Within RPBE on rescaled r2SCAN geometries, the Ti_Al + N_i defect complex in RuAl [No. 221] (CsCl structure, 108-atom host supercell) (remark: not checked against measurements) is found to have a binding energy of the lowest-energy configuration found (positive = attractive) of 0.398 eV.
Within PBEsol on rescaled r2SCAN geometries, the Si_Mo + C_i defect complex in Mo [No. 229] (108-atom host supercell, defects separated by 2.40 Å, no host atom adjacent to both, 5 molybdenum atoms next to the carbon) (remark: not checked against measurements; the interaction reaches far, so further shells and periodic images may matter) is found to have a binding energy Eb (positive values indicate an attractive interaction) of -0.732 eV.
Within PBEsol on rescaled r2SCAN geometries, the Rh_Cu + H_i defect complex in Cu [No. 225] (supercell of 108 sites, pair distance 1.73 Å, 4 shared host neighbours, H with 5 neighbouring Cu) (remark: not checked against measurements) is found to have a binding energy Eb (positive values indicate an attractive interaction) of 0.212 eV.
The Cu-O pair (Cu on Ni's site and O off-centre on a vacant Ni site) in NiAl [Pm-3m] (CsCl type structure, 108-site supercell, 4.39 Å apart, on lattice sites 4.96 Å apart, sharing 1 host neighbour, O beside 4 Al and 1 Ni) was studied in PBEsol on rescaled r2SCAN geometries (remark: not checked against measurements; may include binding to the vacancy beside O), where its binding energy Eb (positive values indicate an attractive interaction) equals 0.009 eV.
Within RPBE on rescaled r2SCAN geometries, interstitial hydrogen paired with off-centre substitutional oxygen on the nickel site in NiSi [No. 62] (MnP structure type, 96 lattice sites, pair separation 2.53 Å, no common host nearest neighbours, H with 1 Si and 2 Ni nearest neighbours, O with 3 Si nearest neighbours) (remark: not checked against measurements; may include binding to the vacancy beside O) is found to have a binding energy Eb (positive values indicate an attractive interaction) of 0.413 eV.
Within PBEsol on rescaled r2SCAN geometries, the chlorine-fluorine complex with each atom occupying its own ruthenium vacancy in an off-centre position in Ru [No. 194] (96-site cell, pair separation 2.94 Å (lattice sites 3.79 Å apart), no host neighbours in common, CN(Cl–Ru) = 3, CN(F–Ru) = 3) (remark: the same calculation in r2SCAN missed its lab check on indium's pairs in Cu and Ag; may include binding to the vacancies beside the guests) is found to have a binding energy Eb (positive values indicate an attractive interaction) of 0.213 eV.
Within PBEsol on rescaled r2SCAN geometries, the Mn_Rh + O_i defect complex in Rh [No. 225] (separated by 4.19 Å, 1 host atom adjacent to both, 4 Rh around O, 108-site supercell) (remark: not checked against measurements) is found to have a binding energy Eb (positive values indicate an attractive interaction) of 0.100 eV.